Computed values

SiH2I2 adsorbed on Si(111), with one Cl on each top Si atom, coverage 0.87 per nm², intact by r²SCAN+rVV10 => sum of the net atomic Bader charges over the adsorbate 0.03 e, adsorption-induced change in vacuum level, ΔE<sub>vac</sub> -0.01 eV
CO adsorbed on Si-terminated MnP-type RhSi(011) (axes b < a < c) precovered with 6.3 Cl per nm², 1.58 nm² cell by rev-vdW-DF2 => closest C(ads)–Rh(surf) contact 1.95 angstrom, intramolecular C–O bond length of the adsorbed species 1.16 angstrom
gas-phase dissociative ionization e⁻ + GaMe2(OAc) → GaMe(OAc) + CH3⁺ + 2 e⁻ by CCSD(T)//ωB97X-D3(BJ) (remark: not checked against measurements) => thermochemical threshold E<sub>th</sub>(0 K) 13.19 eV
polar orthorhombic (Pca21) Hf0.5Zr0.5O2 with Lu on 6.25% of the cation sites and compensating vacancies on 1.56% of the O sites, (111) film at -2% biaxial strain, one quasi-random Hf15Zr15Lu2O63 cell, uniform polarization reversal with oxygen crossing the cation planes, through Pbcm by DFT (LDA) (remark: the same calculation in r2SCAN+rVV10 missed its lab check; real films switch at far lower fields) => intrinsic E<sub>c</sub> from the steepest slope of the path (forward) 17.6 MV/cm, backward-switching intrinsic E<sub>c</sub>, from the steepest gradient of the energy–polarization path 17.7 MV/cm
clean Ir(111), surface Ir atom (bonded to H and 9 Ir; level with the adsorbate-free surface's top heavy atom; one of 3 alike) beside reacted SiH2(NMe2)2 (split into C4H12N2Si (on Ir) and 2 × H (on Ir)), surface concentration Γ = 0.98 nm⁻² by r²SCAN+rVV10 (remark: other products may be lower) => bonded Ir–H distance 1.88 angstrom, minimum Ir–Ir bond length 2.64 angstrom, d<sub>max</sub>(Ir–Ir) 2.76 angstrom
GeSe<sub>2</sub> (amorphous), one H2 molecule, most stable site in a single supercell, center 3.56 Å from the nearest unperturbed host atom, shortest guest–host distance d(H–Se) = 3.33 Å by r²SCAN+rVV10 (remark: not checked against measurements; a learned potential made the glass) => insertion energy (from the gas phase, negative when bound) -0.12 eV, zero-point energy (ZPE) contribution to the energy of solution 0.04 eV
IrO<sub>2</sub> (P4<sub>2</sub>/mnm), He<sub>i</sub> migration by r²SCAN+rVV10 on rescaled r²SCAN geometries (remark: not checked against measurements) => 3D migration energy barrier E<sub>m</sub> without zero-point correction 1.64 eV, activation energy for three-dimensional migration including r2SCAN zero-point energy 1.67 eV
InGaZnO<sub>4</sub> (P2/m), Ga–Li complex (GaZn–LiZn), Ga and Zn ordered in rows, charge +1, spin 1/2, about C1 symmetry, nucleus: Ga with 5 O at 1.87 to 2.12 Å, 1.92 Å from the atom with the most spin by DFT-HSE06 (remark: the isotropic part lacks core polarization) => isotropic hyperfine parameter a(⁶⁹Ga) -81.5 MHz, anisotropic part (A∥ − a<sub>iso</sub>)/2 of the ⁶⁹Ga hyperfine interaction -1.21 MHz
Si dangling bond with three N back-bonds plus an added O atom near the interface between Si<sub>3</sub>N<sub>4</sub> and the polar faces of GaN, 1.0 Å into amorphous Si<sub>3</sub>N<sub>4</sub> from interface 2 (N face, (000-1), of GaN) by DFT-HSE06 (remark: one site in one model; the site was built around H, so may be tight; a lower structure may be missing; the passivant also bonds to other atoms; not checked against measurements) => energy released on binding a free O atom, with the defect in charge state 0 both before and after 5.24 eV, energy released on binding a free O atom, with the defect in charge state -1 both before and after 7.81 eV, energy gain on capture of a neutral O atom from vacuum (Fermi level at the GaN conduction-band minimum, positive if exothermic) 7.78 eV
bixbyite In<sub>2</sub>O<sub>3</sub> (Ia-3), Zn–Zn complex (ZnIn–ZnIn), charge -1, spin 1/2, on the In site with 6 O at a mean 2.18 Å and the In site with 6 O at a mean 2.19 Å, about C1 symmetry, nucleus: Zn with 6 O at 2.07 to 2.25 Å, part of the defect, 2.07 Å from the atom with the most spin by PBEsol on HSE06 geometries (remark: this charge is never the stable one; the sign means little, as η is near 1) => ⁶⁷Zn quadrupolar coupling constant C<sub>Q</sub> 4.49 MHz
V_O near the interface of amorphous SiO<sub>2</sub> deposited on monolayer MoS<sub>2</sub>, within a-SiO<sub>2</sub>, 6.1 Å beyond interface 1, first shell of 2 Si by r²SCAN+rVV10 (remark: one site in one model; shallow levels aren't counted) => stable charge q (E<sub>F</sub> at the ML MoS<sub>2</sub> VBM) 2 e, thermodynamically stable charge state q at E<sub>F</sub> = E<sub>c</sub> of monolayer MoS<sub>2</sub> 0.00 e
amorphous In-Ga-Zn-O (In:Ga:Zn = 10:1:1), O atom (bonded to 2 In and 1 Ga; 2.51 Å from the defect) at interstitial H (charge -1; as H on metal; nearest metals In at 1.8 Å, In at 2.6 Å, In at 2.9 Å, In at 3.0 Å and In at 3.1 Å) by HSE06 on r²SCAN geometries (remark: such values missed their lab check; a learned potential made the glass; the structure isn't a minimum in HSE06; usually not the lowest form at this charge) => oxygen-17 quadrupolar coupling C_Q 5.80 MHz